DFT results

## gas-phase reaction Mo(OiPr)6 + H2O → Mo(OH)(OiPr)5 + iPrOH
transition-state theory on ωB97M-V//PBE0-D3(BJ) results
remark: not checked against measurements; the barrier from the reactants' complex may be much higher
log10 of the rate per molecule in s⁻¹ under 100 Pa of the co-reactant (200 °C): -6.9
log10 of the rate per molecule in s⁻¹ under 100 Pa of the co-reactant (300 °C): -5.6
log10 of the rate per molecule in s⁻¹ under 100 Pa of the co-reactant (400 °C): -4.6

## Bi_3 on monolayer h-BN, adsorption only, no surface reaction
rev-vdW-DF2 results
remark: the same calculation in r2SCAN+rVV10 missed its lab check
energy of the heaped or upright form less the flat-lying form: 0.13 eV

## sinoite (disilicon dinitride oxide), P_N, using elemental reference phases for the atomic chemical potentials
r²SCAN with HSE06 band edges results
remark: not converged with the cell's size; not checked against measurements
formation energy with Fermi level in mid gap: 4.20 eV
most stable charge with Fermi level in mid gap: 0.00 e

## gas-phase reaction MgCp(NCO) → MgCp + NCO
a collision-limit estimate on PBE0-D3(BJ) results
remark: not checked against measurements
log10 of an upper bound on the high-pressure rate constant in s⁻¹ (200 °C): -32.4
log10 of an upper bound on the high-pressure rate constant in s⁻¹ (300 °C): -23.6
log10 of an upper bound on the high-pressure rate constant in s⁻¹ (400 °C): -17.3